formula & symmetry & system & observed & functional & remark & E_form [eV/atom] \\
\hline
YTaN2 & P3m1 & P3m1 order with 12% unlike pairs & - & MACE-MPA-0 (machine-learned potential) & - & -1.31 \\
Cs2NaZnF6 & Fm-3m & - & - & LDA & doubtful: it includes the strain energy of another functional's geometry & -2.61 \\
LiAuH2S2 & Pm & - & - & r2SCAN & - & -0.39 \\
cubic CoRu₇ intermetallic & Fm3̄m, no. 225 & - & - & optB86b-vdW & doubtful: it includes the strain energy of another functional's geometry & 0.14 \\
tetragonal Ta₃B₂ (tantalum boride) & P4/mbm, no. 127 & - & - & OFR2 & - & -0.70 \\
tetragonal Cr₂Rh₃ intermetallic & I4/mmm, no. 139 & - & - & r2SCAN & - & 0.06 \\
rhombohedral RbAuF₆ (rubidium gold fluoride) & R3̄, no. 148 & - & - & r2SCAN & - & -1.69 \\
MgHfPtZn & P42/mmc & - & - & mBEEF & - & -0.69 \\
monoclinic Cr₂TaNbC₄ (chromium tantalum niobium carbide) & P2/m, no. 10 & - & - & r2SCAN & - & -0.34 \\
orthorhombic NiSbO₂ & C222₁, no. 20 & spins ferromagnetic & - & r2SCAN & - & -1.02 \\
tetragonal K₂TeO₂F₄ & I4/m, no. 87 & - & - & LDA & doubtful: it includes the strain energy of another functional's geometry & -2.29 \\
cubic RhNi₇ intermetallic & Fm3̄m, no. 225 & - & - & PET-OMat-S (machine-learned potential) & - & 0.02 \\
rhombohedral In₆GaAs₇ (indium gallium arsenide) & R3, no. 146 & - & - & r2SCAN & - & -0.40 \\
cubic Fe₂MnNi intermetallic & Fm3̄m, no. 225 & - & - & MS-PBEl & - & 0.13 \\
Ti3Ru2Ir & I4/mmm & I4/mmm order with 56% unlike pairs & - & OFR2 & doubtful: it includes the strain energy of another functional's geometry & -0.81 \\
triclinic MgGeSbAs & P1, no. 1 & - & - & r2SCAN & - & -0.17 \\
Rb2TeO2F4 & I4/m & - & - & PBEsol & - & -2.12 \\
cubic Rb₃NiH₆ (rubidium nickel hydride) & Fm3̄m, no. 225 & - & - & AM05 & - & -0.19 \\
cubic AgTlGeF₆ & F4̄3m, no. 216 & - & - & PET-MAD-S 1.6 (machine-learned potential) & - & -2.25 \\
InAl3N2As2 & Cmm2 & - & - & PET-OMAD-S (machine-learned potential) & doubtful: it relaxed to a cell whose proportions differ from the given one's by over 8% & -0.44 \\
orthorhombic PtSbSe & Pmn2₁, no. 31 & - & - & WC & doubtful: it includes the strain energy of another functional's geometry & -0.43 \\
SrNiPdGe & P-6m2 & - & - & SevenNet-0 (machine-learned potential) & - & -0.54 \\
cubic cesium hexachlorotantalate & F4̄3m, no. 216 & - & CsTaCl6 (phase not stated): formation enthalpy -1410 kJ/mol (single crystal, 298 K) & MS-B86bl & - & -1.54 \\
rhombohedral B₅NAs₂Sb₂ & R3m, no. 160 & - & - & r2SCAN & - & 0.38 \\